First-principles data

La2RhPdGe4 (space group Amm2), (110) surface, 4.6 Å film
functional: r²SCAN
E_vac − EF: 3.67 eV

famatinite (Cu3SbS4), substitutional rhenium on the copper site (Re_Cu) (site 1 of 2), 1 in 12
functional: rMS-RPBEl
remark: doubtful: it includes the strain energy of another functional's geometry
substitution energy: 1.63 eV

WMo2ReS8 (space group Cm)
functional: r²SCAN+D3(BJ)
volume: 17.9 Å^3/atom

TiNbSi4 (titanium niobium silicide) (space group No. 22), (110)-oriented surface, 4.1 Å film
functional: PET-OMAD-S (machine-learned potential)
surface energy σ: 1.94 J/m^2

Tl2ZnSiTe4 (space group I-42m), (100) surface, 4.2 Å film
functional: r²SCAN
surface energy σ: 0.23 J/m^2

PbLiNaGeCl6 (space group No. 146)
functional: PBEsol
hole effective mass (harmonic mean over directions): 1.048 m_e
Voigt–Reuss–Hill shear modulus: 6.52 GPa
aggregate Young's modulus Y (VRH): 17.27 GPa
second-order elastic constant C11: 26.57 GPa
second-order elastic constant C12: 15.47 GPa
second-order elastic constant C13: 11.52 GPa

Al3InN2As2 (space group No. 156), (11-20)-oriented surface, 9.1 Å film
functional: HSE12s
remark: doubtful: this k-mesh is coarse for a metal
ionisation energy: 5.13 eV

Ti2Au2C (space group R-3m), (10-11) surface, 7.9 Å film
functional: r²SCAN+SOC
remark: doubtful
DOS within ~0.2 eV of EF: 0.632 states/eV per atom

Ti2InN (titanium indium nitride) (space group No. 194), (10-10)-oriented surface, 13.2 Å film
functional: SevenNet-l3i5 (machine-learned potential)
surface energy σ: 1.43 J/m^2

Ge2Sb4SeTe7 (space group No. 6), neutral antimony-on-germanium antisite (Sb_Ge) (site 1 of 2), 28-atom cell, from the pure elements
functional: PET-OMAD-S (machine-learned potential)
remark: doubtful: it includes the strain energy of another functional's geometry
defect formation energy: 0.01 eV

V2ZnHg3Ga2 intermetallic (space group No. 69)
functional: r²SCAN
DOS within ~0.4 eV of EF: 0.512 states/eV per atom
Voigt–Reuss–Hill shear modulus: 49.44 GPa
aggregate Young's modulus Y (VRH): 130.1 GPa
mixing energy relative to VZn2Ga and VHg2Ga in the P4/mmm structure: 32.06 meV atom⁻¹
Poisson's ratio (Voigt–Reuss–Hill average): 0.316
polycrystalline longitudinal sound velocity: 4.033 km/s

SrPS4 (space group No. 2)
functional: PET-MAD-S 1.6 (machine-learned potential)
volume: 25.4 Å^3/atom

ZnSe (space group Pmmn), (100) surface, 8.0 Å film
functional: HSE03
calculated direct band gap: 2.665 eV
lab value: bulk ZnSe (F-43m): band gap 2.7 eV (bulk)

Ba2LaCu5S6 (barium lanthanum copper sulfide) (space group No. 12), substitutional antimony on the sulfur site (Sb_S) (3-fold site), 1 in 12
functional: r²SCAN
unit-cell edge length a: 13.82 Å
b-axis length: 4.122 Å
c: 10.42 Å
avg. dopant–NN distance (3 neighbors): 2.567 Å
relative variation of the volume per atom: 1.579 %

Sc6SiSe3S2 (space group No. 12), substitutional indium on the scandium site (In_Sc) (site 2 of 2), 1 in 18
functional: HSE06
remark: doubtful: it includes the strain energy of another functional's geometry
substitution energy: 3.57 eV

NiCu2Al2 intermetallic, (010)-cut slab, about 7 Å thick ({001} on the underlying tetragonal axes)
functional: SG4
E_vac − EF: 4.41 eV

SrO2 (strontium oxide) (space group No. 63)
functional: r²SCAN+D3(BJ)
calculated direct band gap: 3.374 eV

LaAu10Ag2 intermetallic (space group No. 2), neutral silver vacancy (V_Ag) (site 2 of 2), 26-atom cell
functional: PBEsol
DOS within ~0.4 eV of EF: 0.292 states/eV per atom

YScIn2N4 (yttrium scandium indium nitride) (space group No. 11), (010)-oriented surface, 8.3 Å film
functional: HISS
calculated energy band gap: 1.29 eV

Zr2CoRuSi2 (zirconium cobalt ruthenium silicide) (space group No. 12)
functional: r²SCAN
density: 7.168 g/cm^3
average nearest-neighbour interatomic distance: 2.475 Å
mean separation ⟨d⟩ between cobalt and its 6 closest neighbors: 2.434 Å
mean separation ⟨d⟩ between ruthenium and its 6 closest neighbors: 2.528 Å

Sc3Zr2N4 (scandium zirconium nitride) (space group No. 166)
functional: r²SCAN
enthalpy of formation: -1.88 eV/atom

ZrHfCS (space group No. 160), (11-20)-oriented surface, 6.7 Å film
functional: PBEsol
E_vac − EF: 3.56 eV

CsRbAgP (cesium rubidium silver phosphide) (space group No. 40)
functional: HSE06
Voigt–Reuss–Hill shear modulus: 7.23 GPa
aggregate Young's modulus Y (VRH): 19.24 GPa
Poisson's ratio (Voigt–Reuss–Hill average): 0.331
polycrystalline longitudinal sound velocity: 2.558 km/s
isotropic aggregate VS: 1.285 km/s
Debye characteristic temperature from elastic data: 132.6 K

In2Al4N5As (space group P3m1), Er substituting for In (site 2 of 2), 1 in 8
functional: PBEsol
remark: doubtful
total spin magnetic moment of the cell: 2.847 μB
maximum atom-resolved spin moment: 2.658 μB